Simulation summary

## monoclinic Gd2SCl4 (space group C2/c), (0 0 1) face, 6.8 Å thin film
HSE06 results
calculated band gap: 3.97 eV

## Th2S2SeH2, As_Se defect in a sheet, substitution level 1/4
PBEsol results
work function: 6.89 eV

## monoclinic Tl5Br4I (space group C2/m)
HSE06 results
volume: 39.8 Å³/atom

## NaGe6 (space group Cmcm)
LDA results
density of states within about 0.4 eV of the Fermi level: 0.301 states/eV per atom

## monoclinic CuTeSeCl (space group P21/c), atomically thin sheet, 3 layers thick
HSE06+D3 results
calculated band gap: 2.04 eV

## Nb5AsTe2 (space group Pm), far pair
r2SCAN+SOC results
density of states within about 0.4 eV of the Fermi level: 0.606 states/eV per atom

## trigonal Cd6Zn2SSe7 (space group P3m1), Zn_Cd^{0} defect (site 3 of 6), 48-site supercell, all Δμ = 0 relative to the elemental phases
r2SCAN results
defect formation energy: -0.18 eV

## trigonal Hf5Si3 (space group P-31m), La_Hf defect (15-fold site), substitution level 1/30
PBEsol results
density of states within about 0.4 eV of the Fermi level: 0.498 states/eV per atom